Calculated properties

| Compound | Theory | Remark | Re-Br bond length (central atom to ligand) [Å] | IAO net atomic charge on the central rhenium atom [e] | Atoms-in-molecules (AIM) charge of the central Re atom [e] |
|---|---|---|---|---|---|
| gaseous ReBr4 | PBE0-D3(BJ) | a ground state's spin is unsure | 2.370 | 0.97 | 1.43 |